When tetragonal Ba2CuN2 (I4/mmm) is calculated with r2SCAN, the resistivity ρ at 300 K is 41.4 μΩ-cm.
We ran PBEsol on Hg2SSe (P63mc) and found that its bulk modulus B is 55 GPa.
We ran HSE06+BSE on rhombohedral NaSc2BiO6 (R3) (at 4 GPa) and found that its E_b (lowest direct exciton) is 0.908 eV, its E_X (lowest bright state) is 3.180 eV and its refractive index at 589 nm including excitonic effects is 2.212.
When SrCO3 (R3m) (-2.25% biaxial strain in the (11-20) plane) is calculated with DD-r²SCANH, the theoretical lowest direct bandgap is 8.580 eV.
We ran HSEsol on HgMg4STe4 (R3m) and found that its theoretical lowest direct bandgap is 1.379 eV and its reciprocal of the direction-averaged inverse hole effective mass is 0.272 m₀.
When tetragonal LaNiN (P42/mmc) is calculated with r2SCAN, the cell parameter a is 3.690 Å, the cell length c is 7.247 Å, the theoretical density is 7.122 g/cm³ and the mean NN distance is 2.092 Å.
We ran PET-OMat-S (machine-learned potential) on tetragonal La2Rh2AlSi (P4mm) and found that its elastic constant C44 is 14.94 GPa, its Poisson's ratio from the Hill-averaged bulk and shear moduli is 0.306, its polycrystalline longitudinal elastic wave velocity v_l is 3.799 km s⁻¹, its transverse acoustic velocity v_T in polycrystalline form is 2.010 km s⁻¹ and its Θ_D (elastic) is 238.3 K.
We ran r²SCAN+rVV10 on CuInZrSe3 (P21/m) and found that its theoretical band-gap energy is 0.21 eV.
When hexagonal MoAs2 (P63/mmc) is calculated with PBEsol (remark: without LO-TO splitting), the top zone-centre optical mode is 366 cm⁻¹.
When rhombohedral LuZnPO (R-3m) (-2.4% uniaxial strain along [1-100], other dimensions held) is calculated with PBEsol (remark: without LO-TO splitting), the top zone-centre optical mode is 483 cm⁻¹.
When orthorhombic MgHg2Te3 (Imm2) (at 2 GPa) is calculated with PET-OMat-S (machine-learned potential), the lowest optical-branch frequency at the BZ center (negative for an imaginary mode) is 20.41 cm⁻¹.
When orthorhombic As2Se3 (Pnma) (on the lattice of As2S3) is calculated with r²SCAN+D3(BJ), the lowest optical-branch frequency at the BZ center (negative for an imaginary mode) is 23.82 cm⁻¹.
We ran r²SCAN+D3(BJ) on AgNCO (P21/m) (-1.5% uniaxial strain along [100]) and found that its largest Ag–ligand distance in the first coordination shell is 2.115 Å and its ⟨ε_⊥⟩ is 0.402 %.
When triclinic GaPOS3 (P1) (+2.4% uniaxial strain along [001]) is calculated with r2SCAN, the atomic volume is 21.4 A^3/atom.
When SrB2SiO6 (R-3) (on the lattice of CaB2SiO6) is calculated with vdW-DF2, the theoretical band-gap energy is 5.97 eV.
We ran r2SCAN on V3Sb (Pm-3n) (on the lattice of V3Ge) and found that its theoretical band-gap energy is 0.00 eV. Experiment gives unstrained V3Sb (A15, Pm-3n) a band gap of 0 eV (a metal, no gap).
When triclinic Ta2AgF12 (P-1) is calculated with HSE12, the theoretical band-gap energy is 0.00 eV.
We ran r²SCAN+rVV10 on K3RbCl4F4 (Amm2) and found that its CBM effective mass is 1.62 m₀.
When monoclinic SrPdO3 (C2/m) (on the lattice of BaPdO3) is calculated with PBEsol0, the theoretical lowest direct bandgap is 4.102 eV.
We ran HSE06 on orthorhombic TiNbGaAl (Pmmm) (+2% biaxial strain in the (100) plane) and found that its atomic volume is 16.1 A^3/atom.
When triclinic ordered In0.5Al0.25Ga0.25S (P1) is calculated with PBEsol, the CBM effective mass is 0.27 m₀.
We ran HSEsol on TiMnRhPb (F-43m) (remark: doubtful) and found that its theoretical band-gap energy is 0.44 eV.
We ran PET-OMat-S+D3(BJ) (machine-learned potential) on orthorhombic ordered Mg0.25Cd0.5Hg0.25Te (Amm2) and found that its polycrystalline shear modulus in the Voigt-Reuss-Hill approximation is 10.69 GPa, its E_VRH is 29.33 GPa, its Poisson's ratio from the Hill-averaged bulk and shear moduli is 0.371, its polycrystalline longitudinal elastic wave velocity v_l is 3.000 km s⁻¹, its transverse acoustic velocity v_T in polycrystalline form is 1.358 km s⁻¹ and its Θ_D (elastic) is 140.2 K.
When InB4P5 (Imm2) is calculated with r2SCAN, the theoretical density is 3.749 g/cm³, the mean NN distance is 2.033 Å, the cell parameter a is 3.340 Å, the unit cell dimension b is 17.18 Å, the cell length c is 4.831 Å and the average first-shell bond length around the P site is 2.013 Å.